Relaxed structures from a DFT study of the ligand transfer O* + BF3 → O-BF2* + F*, which hands F to a top Ga atom (originally bonded to 3 O) on bare β-Ga2O3(010)

They can include metastable forms and reference structures, such as a clean host or a free molecule. Learned potentials proposed many of the starting structures, and made any amorphous part.

A slab (BF3Ga48O72), relaxed in r2SCAN+rVV10 with the first 40 atoms held:
124
Lattice="11.595 0 0 -2.9132 11.8541 0 0 0 22.5" pbc="T T F"
O 1.456 0.069 6.014
O 7.253 0.069 6.014
O 1.499 3.641 6.036
O 7.296 3.641 6.036
O 4.134 3.983 6
O 9.931 3.983 6
O -1.263 7.878 6
O 4.535 7.878 6
O 1.372 8.219 6.035
O 7.17 8.219 6.035
O 1.416 11.791 6.014
O 7.213 11.791 6.014
Ga 1.415 1.8 6.404
Ga 7.213 1.8 6.404
Ga -0.049 4.481 6.366
Ga 5.748 4.481 6.366
Ga 2.92 7.38 6.366
Ga 8.718 7.38 6.366
Ga 1.456 10.06 6.404
Ga 7.253 10.06 6.404
Ga 4.34 0.983 7.488
Ga 10.137 0.983 7.488
Ga 3.006 4.064 7.471
Ga 8.803 4.064 7.471
Ga -0.135 7.796 7.471
Ga 5.663 7.796 7.471
Ga -1.469 10.877 7.488
Ga 4.329 10.877 7.488
O 0.099 5.854 7.574
O 5.896 5.854 7.574
O 2.772 6.006 7.574
O 8.57 6.006 7.574
O 0.068 2.008 7.723
O 5.866 2.008 7.723
O 2.818 2.07 7.684
O 8.616 2.07 7.684
O 0.053 9.79 7.684
O 5.85 9.79 7.684
O 2.803 9.852 7.723
O 8.6 9.852 7.723
O 4.296 0.011 9.103
O 10.086 0.006 9.091
O 1.557 3.874 9.125
O 7.362 3.882 9.119
O 4.183 4.074 9.051
O 9.984 4.071 9.06
O -1.322 7.791 9.054
O 4.478 7.8 9.056
O 1.303 7.986 9.128
O 7.104 7.988 9.128
O -1.415 11.849 9.09
O 4.373 11.841 9.105
Ga 1.327 1.904 9.249
Ga 7.133 1.903 9.239
Ga 0.008 4.918 9.195
Ga 5.804 4.917 9.194
Ga 2.862 6.947 9.189
Ga 8.652 6.94 9.192
Ga 1.548 9.96 9.229
Ga 7.335 9.956 9.243
Ga 3.001 4.026 10.545
Ga -0.146 7.816 10.54
Ga 4.327 1.029 10.626
Ga 10.116 1.011 10.608
Ga 8.801 4.028 10.553
Ga 5.655 7.84 10.552
Ga 4.34 10.844 10.633
Ga -1.458 10.854 10.608
O 0.151 1.838 10.747
O 5.942 1.881 10.716
O 2.767 2.051 10.665
O 8.568 2.058 10.662
O 0.037 5.922 10.713
O 2.814 5.933 10.69
O 5.845 5.939 10.696
O 8.643 5.939 10.707
O 0.099 9.795 10.67
O 5.895 9.81 10.682
O 2.728 9.975 10.74
O 8.522 10.003 10.737
O 4.26 3.968 12.03
O 1.52 3.852 12.113
O 7.322 3.893 12.094
O 10.064 3.916 12.08
O -1.383 7.933 12.072
O 4.395 7.92 12.075
O 1.387 7.997 12.14
O 7.16 8.005 12.117
O 4.255 0.042 12.209
O 9.998 0.078 12.236
Ga 1.476 9.975 12.227
O -1.339 11.768 12.233
O 4.394 11.818 12.241
Ga 1.348 1.863 12.34
Ga 7.068 1.926 12.317
Ga 0.003 4.931 12.315
Ga 5.786 4.961 12.303
Ga 2.891 6.865 12.306
Ga 8.677 6.914 12.309
Ga 7.358 9.989 12.326
Ga 10.168 1.485 13.416
Ga 2.956 4.087 13.384
Ga 8.712 4.144 13.397
Ga -0.041 7.708 13.388
Ga 5.742 7.732 13.384
Ga -1.498 10.411 13.451
Ga 4.369 1.278 13.59
Ga 4.415 10.612 13.584
O 5.925 2.053 13.734
O 2.848 2.254 13.726
O 0.059 9.558 13.742
O 0.197 1.934 13.794
O 8.614 2.307 13.764
O 2.877 5.822 13.779
O 8.682 5.873 13.784
O 0.005 5.984 13.784
O 5.809 6.005 13.779
O 5.84 9.565 13.764
O 8.484 9.901 13.798
O 2.677 9.989 13.781
F 1.474 11.707 14.997
B 2.408 10.585 15.062
F 3.756 11.242 15.33
F 2.073 9.789 16.074

A slab (BF3Ga48O72), relaxed in r2SCAN+rVV10 with the first 40 atoms held:
124
Lattice="11.595 0 0 -2.9132 11.8541 0 0 0 22.5" pbc="T T F"
O 1.456 0.069 6.014
O 7.253 0.069 6.014
O 1.499 3.641 6.036
O 7.296 3.641 6.036
O 4.134 3.983 6
O 9.931 3.983 6
O -1.263 7.878 6
O 4.535 7.878 6
O 1.372 8.219 6.035
O 7.17 8.219 6.035
O 1.416 11.791 6.014
O 7.213 11.791 6.014
Ga 1.415 1.8 6.404
Ga 7.213 1.8 6.404
Ga -0.049 4.481 6.366
Ga 5.748 4.481 6.366
Ga 2.92 7.38 6.366
Ga 8.718 7.38 6.366
Ga 1.456 10.06 6.404
Ga 7.253 10.06 6.404
Ga 4.34 0.983 7.488
Ga 10.137 0.983 7.488
Ga 3.006 4.064 7.471
Ga 8.803 4.064 7.471
Ga -0.135 7.796 7.471
Ga 5.663 7.796 7.471
Ga -1.469 10.877 7.488
Ga 4.329 10.877 7.488
O 0.099 5.854 7.574
O 5.896 5.854 7.574
O 2.772 6.006 7.574
O 8.57 6.006 7.574
O 0.068 2.008 7.723
O 5.866 2.008 7.723
O 2.818 2.07 7.684
O 8.616 2.07 7.684
O 0.053 9.79 7.684
O 5.85 9.79 7.684
O 2.803 9.852 7.723
O 8.6 9.852 7.723
O 9.988 4.075 9.039
O 1.501 0.002 9.095
O 10.092 0.026 9.103
O 1.551 3.88 9.112
O 7.366 3.888 9.113
O 4.171 4.082 9.079
O -1.309 7.792 9.055
O 4.485 7.765 9.074
O 1.323 7.976 9.144
O 7.091 7.976 9.122
O 1.374 11.845 9.061
O 4.37 11.825 9.132
Ga 1.33 1.902 9.249
Ga 7.142 1.887 9.224
Ga 0.005 4.921 9.18
Ga 5.803 4.911 9.206
Ga 2.87 6.911 9.213
Ga 8.657 6.961 9.187
Ga 1.563 9.944 9.236
Ga 7.325 9.964 9.234
Ga 4.349 1.031 10.532
Ga 2.944 4 10.543
Ga 8.809 4.069 10.515
Ga 10.123 1.034 10.63
O 2.801 2.085 10.63
O 8.575 2.101 10.648
Ga -0.139 7.834 10.554
Ga 5.665 7.807 10.576
Ga -1.461 10.869 10.621
O 0.154 1.872 10.743
O 5.933 1.956 10.699
O 0.057 5.932 10.68
O 2.86 5.891 10.744
O 8.579 5.952 10.697
O 0.099 9.823 10.696
O 5.912 9.795 10.676
O 2.707 10.018 10.733
O 8.546 9.961 10.695
Ga 4.353 10.816 10.699
O 5.775 5.877 10.75
O 10.035 3.979 12.015
O 1.475 3.863 12.101
O -1.399 7.874 12.053
O 4.4 7.933 12.065
O 1.334 7.987 12.108
O 7.099 7.985 12.113
O 7.392 0.046 12.192
O 10.053 0.032 12.179
O 4.24 0.214 12.187
Ga 7.223 1.944 12.215
O 7.26 3.876 12.189
Ga 7.338 9.972 12.249
O 4.314 3.739 12.319
Ga -0.043 4.979 12.279
Ga 2.873 6.947 12.313
Ga 8.634 6.912 12.326
Ga 1.485 9.99 12.271
O -1.379 11.802 12.252
Ga 1.166 1.872 12.417
Ga 5.761 4.984 12.394
Ga 4.295 1.826 13.16
Ga 8.761 4.102 13.391
Ga -0.077 7.716 13.398
Ga 5.682 7.818 13.432
Ga -1.526 10.413 13.447
Ga 2.771 4.172 13.463
Ga 10.055 1.15 13.65
O 8.604 2.265 13.7
O 8.492 9.761 13.691
O 2.621 10.03 13.688
Ga 3.448 11.563 13.688
O 5.973 1.56 13.787
O 0.018 1.944 13.823
O 2.704 2.342 13.842
O 8.664 5.836 13.779
O 2.873 5.897 13.783
O 0.016 5.981 13.778
O 5.76 6.077 13.825
O 0 9.544 13.764
O 5.858 9.638 13.808
F 6.862 11.551 14.913
B 5.904 10.394 14.992
F 4.651 11.222 15.147
F 6.114 9.749 16.144

A slab (BF3Ga48O72), relaxed in r2SCAN+rVV10 with the first 40 atoms held:
124
Lattice="11.595 0 0 -2.9132 11.8541 0 0 0 22.5" pbc="T T F"
O 1.456 0.069 6.014
O 7.253 0.069 6.014
O 1.499 3.641 6.036
O 7.296 3.641 6.036
O 4.134 3.983 6
O 9.931 3.983 6
O -1.263 7.878 6
O 4.535 7.878 6
O 1.372 8.219 6.035
O 7.17 8.219 6.035
O 1.416 11.791 6.014
O 7.213 11.791 6.014
Ga 1.415 1.8 6.404
Ga 7.213 1.8 6.404
Ga -0.049 4.481 6.366
Ga 5.748 4.481 6.366
Ga 2.92 7.38 6.366
Ga 8.718 7.38 6.366
Ga 1.456 10.06 6.404
Ga 7.253 10.06 6.404
Ga 4.34 0.983 7.488
Ga 10.137 0.983 7.488
Ga 3.006 4.064 7.471
Ga 8.803 4.064 7.471
Ga -0.135 7.796 7.471
Ga 5.663 7.796 7.471
Ga -1.469 10.877 7.488
Ga 4.329 10.877 7.488
O 0.099 5.854 7.574
O 5.896 5.854 7.574
O 2.772 6.006 7.574
O 8.57 6.006 7.574
O 0.068 2.008 7.723
O 5.866 2.008 7.723
O 2.818 2.07 7.684
O 8.616 2.07 7.684
O 0.053 9.79 7.684
O 5.85 9.79 7.684
O 2.803 9.852 7.723
O 8.6 9.852 7.723
O 4.166 4.074 9.049
O 4.479 7.786 9.045
O 4.295 0.006 9.089
O 10.093 0.005 9.093
O 1.521 3.87 9.133
O 7.357 3.891 9.121
O 9.969 4.095 9.074
O -1.33 7.797 9.076
O 1.288 7.981 9.125
O 7.101 7.987 9.128
O -1.408 11.835 9.101
O 4.377 11.84 9.117
Ga 7.14 1.899 9.249
Ga -0.008 4.941 9.21
Ga 5.79 4.91 9.19
Ga 8.643 6.933 9.203
Ga 2.859 6.952 9.183
Ga 1.536 9.959 9.172
Ga 1.315 1.894 9.26
Ga 7.343 9.954 9.255
Ga 2.967 4.01 10.532
Ga 5.646 7.831 10.549
Ga 10.09 1.004 10.619
Ga 4.316 1.064 10.587
O 2.754 2.052 10.636
O 8.563 2.062 10.645
Ga 8.768 4.033 10.563
Ga -0.156 7.831 10.56
O 2.798 9.913 10.615
Ga -1.478 10.86 10.633
O 5.932 1.897 10.714
O -0.013 5.941 10.748
O 2.745 5.915 10.664
O 5.834 5.93 10.688
O 8.656 5.973 10.748
O 0.108 9.793 10.673
O 5.898 9.807 10.679
Ga 4.375 10.873 10.676
O 0.156 1.762 10.776
O 8.509 9.999 10.765
O 4.21 3.985 12.021
O 4.34 7.87 12.019
Ga 1.614 9.983 12.021
O 4.223 0.01 12.117
O 1.457 3.814 12.11
O 7.258 3.879 12.105
O 10.011 3.904 12.086
O 7.105 8.001 12.124
O 9.919 0.064 12.238
O 1.359 8.012 12.154
O -1.381 8.053 12.205
Ga -0.045 4.891 12.322
Ga 5.742 4.973 12.304
Ga 2.862 6.819 12.283
O -1.336 11.684 12.308
O 4.266 11.779 12.296
Ga 1.259 1.821 12.404
Ga 6.969 1.893 12.382
Ga 8.651 6.966 12.351
Ga 7.236 9.987 12.353
Ga 2.904 4.05 13.367
Ga 8.65 4.145 13.391
Ga 0 7.642 13.432
Ga 5.647 7.754 13.381
Ga -1.551 10.265 13.442
Ga 10.039 1.425 13.473
Ga 4.245 1.162 13.583
O 5.758 2.018 13.74
O 2.758 2.211 13.686
O 5.66 9.575 13.682
O 0.073 1.895 13.817
O 8.507 2.309 13.755
O 2.8 5.792 13.762
O -0.033 5.928 13.805
O 8.659 5.876 13.787
O 5.744 6.023 13.773
O 8.41 9.838 13.806
O 2.415 10.011 13.766
Ga 4.228 10.717 13.83
O 0.057 9.483 14.053
B 1.31 10.103 14.697
F 0.913 11.549 14.847
F 4.332 11.613 15.319
F 1.533 9.588 15.91

A slab (BF3Ga48O72), relaxed in r2SCAN+rVV10 with the first 40 atoms held:
124
Lattice="11.595 0 0 -2.9132 11.8541 0 0 0 22.5" pbc="T T F"
O 1.456 0.069 6.014
O 7.253 0.069 6.014
O 1.499 3.641 6.036
O 7.296 3.641 6.036
O 4.134 3.983 6
O 9.931 3.983 6
O -1.263 7.878 6
O 4.535 7.878 6
O 1.372 8.219 6.035
O 7.17 8.219 6.035
O 1.416 11.791 6.014
O 7.213 11.791 6.014
Ga 1.415 1.8 6.404
Ga 7.213 1.8 6.404
Ga -0.049 4.481 6.366
Ga 5.748 4.481 6.366
Ga 2.92 7.38 6.366
Ga 8.718 7.38 6.366
Ga 1.456 10.06 6.404
Ga 7.253 10.06 6.404
Ga 4.34 0.983 7.488
Ga 10.137 0.983 7.488
Ga 3.006 4.064 7.471
Ga 8.803 4.064 7.471
Ga -0.135 7.796 7.471
Ga 5.663 7.796 7.471
Ga -1.469 10.877 7.488
Ga 4.329 10.877 7.488
O 0.099 5.854 7.574
O 5.896 5.854 7.574
O 2.772 6.006 7.574
O 8.57 6.006 7.574
O 0.068 2.008 7.723
O 5.866 2.008 7.723
O 2.818 2.07 7.684
O 8.616 2.07 7.684
O 0.053 9.79 7.684
O 5.85 9.79 7.684
O 2.803 9.852 7.723
O 8.6 9.852 7.723
O 1.473 0.023 9.082
O 4.29 0.012 9.094
O 10.077 0.016 9.098
O 1.558 3.886 9.15
O 7.389 3.881 9.11
O 4.198 4.071 9.055
O 9.998 4.085 9.071
O -1.286 7.769 9.059
O 4.483 7.757 9.056
O 7.114 7.971 9.104
O 4.375 11.849 9.104
Ga 7.139 1.903 9.18
Ga 0.017 4.948 9.217
Ga 5.827 4.903 9.178
Ga 2.88 6.887 9.221
Ga 8.675 6.95 9.182
O 1.354 7.978 9.176
Ga 7.334 9.959 9.244
Ga 1.324 1.92 9.251
Ga 1.549 9.963 9.28
Ga 5.689 7.815 10.53
Ga 4.301 1.005 10.614
Ga 10.09 0.971 10.648
O 5.907 1.929 10.648
O 2.777 2.073 10.617
Ga 3.046 3.961 10.558
Ga 8.832 4.068 10.568
Ga -0.105 7.877 10.553
O 0.083 9.83 10.615
O 5.901 9.784 10.618
Ga 4.375 10.827 10.636
Ga -1.445 10.868 10.593
O 0.075 1.894 10.719
O 8.571 2.073 10.661
O 2.843 5.847 10.741
O 5.819 5.881 10.703
O 8.661 5.962 10.703
O 8.536 10.014 10.728
O 0.074 5.94 10.751
O 2.704 10.107 10.803
O 4.424 7.886 12.001
O 7.193 7.98 12.043
Ga 7.163 1.889 12.051
O 7.32 3.872 12.086
O 10.013 3.975 12.141
O -1.321 7.99 12.074
O 1.592 0.028 12.203
O 7.412 0.011 12.182
O 10.031 0.029 12.236
O 4.278 3.752 12.203
O 1.47 8.094 12.168
O 4.338 0.268 12.33
O 1.422 3.741 12.315
Ga 5.764 4.93 12.306
Ga 2.904 6.905 12.304
Ga 8.741 6.971 12.288
Ga 7.403 9.944 12.342
Ga 0.946 1.852 12.396
Ga -0.036 4.976 12.369
Ga 1.778 10.099 12.513
Ga 5.754 7.721 13.327
Ga 4.414 1.754 13.411
Ga 8.65 4.247 13.446
Ga 0.038 7.807 13.381
Ga -1.398 10.503 13.422
Ga 2.857 4.134 13.532
O 5.929 9.514 13.641
O 6.205 1.937 13.736
O 5.783 6 13.744
O 0.17 9.674 13.736
Ga 4.582 10.738 13.686
Ga 9.922 1.059 13.781
O 2.885 5.877 13.774
O 8.704 5.983 13.78
O 0.041 6.078 13.797
O 8.604 9.921 13.764
O -0.064 1.779 13.913
O 8.535 2.37 13.917
O 2.945 10.131 13.913
O 3.006 2.452 14.229
B 7.214 2.405 14.71
F 5.831 11.804 14.739
F 7.092 3.81 14.919
F 7.196 1.724 15.866

A slab (BF3Ga48O72), relaxed in r2SCAN+rVV10 with the first 40 atoms held:
124
Lattice="11.595 0 0 -2.9132 11.8541 0 0 0 22.5" pbc="T T F"
O 1.456 0.069 6.014
O 7.253 0.069 6.014
O 1.499 3.641 6.036
O 7.296 3.641 6.036
O 4.134 3.983 6
O 9.931 3.983 6
O -1.263 7.878 6
O 4.535 7.878 6
O 1.372 8.219 6.035
O 7.17 8.219 6.035
O 1.416 11.791 6.014
O 7.213 11.791 6.014
Ga 1.415 1.8 6.404
Ga 7.213 1.8 6.404
Ga -0.049 4.481 6.366
Ga 5.748 4.481 6.366
Ga 2.92 7.38 6.366
Ga 8.718 7.38 6.366
Ga 1.456 10.06 6.404
Ga 7.253 10.06 6.404
Ga 4.34 0.983 7.488
Ga 10.137 0.983 7.488
Ga 3.006 4.064 7.471
Ga 8.803 4.064 7.471
Ga -0.135 7.796 7.471
Ga 5.663 7.796 7.471
Ga -1.469 10.877 7.488
Ga 4.329 10.877 7.488
O 0.099 5.854 7.574
O 5.896 5.854 7.574
O 2.772 6.006 7.574
O 8.57 6.006 7.574
O 0.068 2.008 7.723
O 5.866 2.008 7.723
O 2.818 2.07 7.684
O 8.616 2.07 7.684
O 0.053 9.79 7.684
O 5.85 9.79 7.684
O 2.803 9.852 7.723
O 8.6 9.852 7.723
O 10.094 0.014 9.096
O 7.344 3.881 9.122
O 4.157 4.081 9.066
O 9.966 4.095 9.063
O -1.313 7.799 9.081
O 4.469 7.776 9.052
O 1.302 7.981 9.128
O 7.082 7.976 9.11
O -1.41 11.847 9.091
O 4.383 11.829 9.122
O 1.379 11.852 9.086
O 1.528 3.882 9.152
Ga -0.015 4.949 9.21
Ga 5.787 4.908 9.192
Ga 2.849 6.931 9.198
Ga 8.655 6.959 9.191
Ga 1.541 9.95 9.22
Ga 7.312 9.959 9.167
Ga 1.335 1.903 9.259
Ga 7.128 1.889 9.255
Ga 8.761 4.042 10.549
Ga 5.632 7.788 10.543
Ga 4.318 1.004 10.605
Ga 10.1 1.053 10.613
O 8.556 2.067 10.636
Ga 2.97 4.013 10.565
Ga -0.13 7.867 10.586
O 5.879 9.794 10.645
O 8.554 9.92 10.627
Ga -1.443 10.854 10.608
O 5.941 1.831 10.746
O 2.772 2.032 10.657
O 2.789 5.941 10.721
O 5.821 5.901 10.713
O -0.011 5.971 10.73
O 8.629 5.977 10.718
O 0.109 9.802 10.671
O 2.759 9.961 10.679
Ga 4.341 10.886 10.701
O 0.174 1.781 10.763
O 10.03 3.943 12.015
Ga 7.279 9.98 12.007
O 9.977 0.006 12.146
O 1.457 3.823 12.106
O 4.214 3.941 12.077
O 7.286 3.862 12.106
O 4.399 7.917 12.067
O 7.102 8.006 12.106
O 4.187 0.012 12.217
O 1.291 8.008 12.156
O -1.484 8.11 12.235
Ga -0.04 4.923 12.295
Ga 5.761 4.931 12.334
Ga 2.853 6.918 12.33
Ga 8.642 6.907 12.335
Ga 1.71 9.96 12.255
O -1.485 11.571 12.323
O 4.389 11.78 12.324
Ga 1.199 1.803 12.42
Ga 7.084 1.869 12.38
Ga -1.585 10.033 13.349
Ga 4.287 1.393 13.434
Ga 2.854 4.106 13.378
Ga 8.732 4.073 13.373
Ga 5.692 7.739 13.401
Ga -0.035 7.68 13.536
Ga 10.04 1.135 13.636
O 2.73 2.242 13.72
O 8.59 2.239 13.693
O 2.768 9.729 13.698
O 8.209 9.864 13.7
O 0.018 1.889 13.793
O 5.853 2.04 13.751
O 2.816 5.841 13.779
O 8.653 5.816 13.766
O -0.048 5.939 13.777
O 5.776 6.012 13.786
Ga 4.209 10.739 13.89
O 5.862 9.581 13.951
O -0.151 9.384 14.174
B 7.116 10.021 14.663
F 6.975 11.488 14.9
F 4.409 11.696 15.33
F 7.314 9.407 15.836

A slab (BF3Ga48O72), relaxed in r2SCAN+rVV10 with the first 40 atoms held:
124
Lattice="11.595 0 0 -2.9132 11.8541 0 0 0 22.5" pbc="T T F"
O 1.456 0.069 6.014
O 7.253 0.069 6.014
O 1.499 3.641 6.036
O 7.296 3.641 6.036
O 4.134 3.983 6
O 9.931 3.983 6
O -1.263 7.878 6
O 4.535 7.878 6
O 1.372 8.219 6.035
O 7.17 8.219 6.035
O 1.416 11.791 6.014
O 7.213 11.791 6.014
Ga 1.415 1.8 6.404
Ga 7.213 1.8 6.404
Ga -0.049 4.481 6.366
Ga 5.748 4.481 6.366
Ga 2.92 7.38 6.366
Ga 8.718 7.38 6.366
Ga 1.456 10.06 6.404
Ga 7.253 10.06 6.404
Ga 4.34 0.983 7.488
Ga 10.137 0.983 7.488
Ga 3.006 4.064 7.471
Ga 8.803 4.064 7.471
Ga -0.135 7.796 7.471
Ga 5.663 7.796 7.471
Ga -1.469 10.877 7.488
Ga 4.329 10.877 7.488
O 0.099 5.854 7.574
O 5.896 5.854 7.574
O 2.772 6.006 7.574
O 8.57 6.006 7.574
O 0.068 2.008 7.723
O 5.866 2.008 7.723
O 2.818 2.07 7.684
O 8.616 2.07 7.684
O 0.053 9.79 7.684
O 5.85 9.79 7.684
O 2.803 9.852 7.723
O 8.6 9.852 7.723
O 4.166 4.074 9.048
O 4.478 7.786 9.045
O 4.295 0.006 9.089
O 10.093 0.005 9.093
O 1.522 3.87 9.133
O 7.358 3.891 9.121
O 9.969 4.095 9.074
O -1.33 7.797 9.075
O 1.288 7.981 9.125
O 7.101 7.987 9.128
O -1.408 11.835 9.102
O 4.377 11.84 9.117
Ga 7.14 1.899 9.249
Ga -0.008 4.941 9.21
Ga 5.791 4.91 9.19
Ga 8.643 6.933 9.203
Ga 2.858 6.952 9.183
Ga 1.536 9.959 9.172
Ga 1.315 1.894 9.26
Ga 7.344 9.954 9.255
Ga 2.968 4.01 10.532
Ga 5.646 7.831 10.549
Ga 10.09 1.004 10.619
Ga 4.316 1.064 10.587
O 2.754 2.052 10.636
O 8.563 2.062 10.645
Ga 8.769 4.033 10.563
Ga -0.157 7.83 10.56
O 2.798 9.913 10.615
Ga -1.478 10.86 10.634
O 5.932 1.897 10.714
O -0.013 5.941 10.747
O 2.746 5.915 10.664
O 5.834 5.93 10.688
O 8.655 5.972 10.748
O 0.108 9.793 10.674
O 5.898 9.807 10.679
Ga 4.375 10.873 10.676
O 0.156 1.763 10.776
O 8.509 10 10.765
O 4.21 3.985 12.021
O 4.341 7.87 12.019
Ga 1.615 9.983 12.021
O 4.223 0.011 12.117
O 1.457 3.815 12.111
O 7.258 3.879 12.105
O 10.012 3.904 12.086
O 7.105 8.001 12.124
O 9.919 0.063 12.239
O 1.359 8.013 12.154
O -1.381 8.05 12.202
Ga -0.045 4.892 12.322
Ga 5.743 4.973 12.304
Ga 2.862 6.82 12.283
O -1.336 11.687 12.307
O 4.266 11.779 12.296
Ga 1.259 1.822 12.404
Ga 6.969 1.893 12.382
Ga 8.651 6.966 12.35
Ga 7.237 9.987 12.353
Ga 2.905 4.05 13.367
Ga 8.65 4.145 13.391
Ga -0.001 7.643 13.431
Ga 5.648 7.754 13.381
Ga -1.551 10.272 13.446
Ga 10.039 1.425 13.473
Ga 4.246 1.163 13.582
O 5.759 2.018 13.74
O 2.759 2.212 13.686
O 5.661 9.575 13.682
O 0.073 1.894 13.818
O 8.508 2.308 13.755
O 2.801 5.792 13.762
O -0.032 5.929 13.805
O 8.659 5.876 13.787
O 5.745 6.023 13.773
O 8.411 9.838 13.806
O 2.415 10.011 13.766
Ga 4.229 10.717 13.83
O 0.057 9.485 14.052
B 1.31 10.103 14.697
F 0.913 11.55 14.847
F 4.331 11.612 15.319
F 1.532 9.589 15.91

A slab (BF3Ga48O72), relaxed in r2SCAN+rVV10 with the first 40 atoms held:
124
Lattice="11.595 0 0 -2.9132 11.8541 0 0 0 22.5" pbc="T T F"
O 1.456 0.069 6.014
O 7.253 0.069 6.014
O 1.499 3.641 6.036
O 7.296 3.641 6.036
O 4.134 3.983 6
O 9.931 3.983 6
O -1.263 7.878 6
O 4.535 7.878 6
O 1.372 8.219 6.035
O 7.17 8.219 6.035
O 1.416 11.791 6.014
O 7.213 11.791 6.014
Ga 1.415 1.8 6.404
Ga 7.213 1.8 6.404
Ga -0.049 4.481 6.366
Ga 5.748 4.481 6.366
Ga 2.92 7.38 6.366
Ga 8.718 7.38 6.366
Ga 1.456 10.06 6.404
Ga 7.253 10.06 6.404
Ga 4.34 0.983 7.488
Ga 10.137 0.983 7.488
Ga 3.006 4.064 7.471
Ga 8.803 4.064 7.471
Ga -0.135 7.796 7.471
Ga 5.663 7.796 7.471
Ga -1.469 10.877 7.488
Ga 4.329 10.877 7.488
O 0.099 5.854 7.574
O 5.896 5.854 7.574
O 2.772 6.006 7.574
O 8.57 6.006 7.574
O 0.068 2.008 7.723
O 5.866 2.008 7.723
O 2.818 2.07 7.684
O 8.616 2.07 7.684
O 0.053 9.79 7.684
O 5.85 9.79 7.684
O 2.803 9.852 7.723
O 8.6 9.852 7.723
O 10.091 0.012 9.104
O 7.353 3.889 9.104
O 4.158 4.092 9.059
O 9.983 4.103 9.056
O -1.328 7.79 9.053
O 4.467 7.775 9.071
O 1.313 7.973 9.149
O 7.077 7.979 9.111
O -1.419 11.848 9.095
O 1.399 11.838 9.082
O 4.39 11.846 9.097
Ga 7.132 1.902 9.243
O 1.518 3.882 9.176
Ga 5.792 4.911 9.183
Ga -0.008 4.971 9.22
Ga 2.853 6.913 9.217
Ga 8.639 6.957 9.178
Ga 7.328 9.957 9.18
Ga 1.323 1.896 9.281
Ga 1.547 9.939 9.25
Ga 8.778 4.045 10.53
Ga 4.316 0.993 10.592
Ga 10.091 1.033 10.636
O 2.788 2.031 10.616
O 8.564 2.076 10.62
Ga 2.977 3.985 10.553
Ga 5.633 7.794 10.568
Ga -0.179 7.898 10.559
O 0.096 9.787 10.617
O 8.559 9.933 10.65
Ga -1.428 10.852 10.615
Ga 4.378 10.89 10.646
O 5.93 1.849 10.727
O 5.806 5.9 10.703
O 0.031 6.012 10.739
O 8.648 5.978 10.702
O 5.896 9.786 10.66
O 2.799 9.964 10.716
O 0.166 1.757 10.803
O 2.798 5.921 10.753
O 7.275 3.882 12.043
O 10.044 3.976 12.001
O 4.193 3.871 12.074
O 4.453 7.886 12.142
O 7.148 7.989 12.088
Ga 7.302 9.971 12.053
O 1.402 3.767 12.171
O -1.404 8.099 12.193
O 1.281 11.833 12.202
O 4.434 11.832 12.233
O 7.054 11.85 12.182
Ga 7.067 1.917 12.338
Ga 5.727 4.89 12.288
Ga -0.031 4.958 12.303
Ga 8.704 6.93 12.304
O 1.45 8.123 12.32
O -1.464 11.598 12.33
Ga 2.906 6.885 12.372
Ga 1.93 10.009 12.392
Ga 1.094 1.765 12.513
Ga 8.713 4.141 13.327
Ga 4.274 1.358 13.421
Ga 2.836 4.053 13.383
Ga 5.816 7.612 13.445
Ga -1.545 10.132 13.429
Ga 0.008 7.731 13.53
O 8.541 2.348 13.64
Ga 9.885 1.123 13.686
O 2.706 2.187 13.736
O 8.682 5.862 13.745
O 8.26 9.928 13.739
O 5.867 1.941 13.762
O 2.83 5.782 13.799
O 5.762 5.878 13.781
O -0.015 5.987 13.773
Ga 4.544 10.804 13.781
O -0.068 1.718 13.917
O 5.932 9.493 13.914
O 2.934 10.086 13.913
O -0.147 9.409 14.236
F 8.629 0.06 14.739
B 7.249 9.459 14.711
F 7.373 8.055 14.922
F 7.264 10.142 15.867
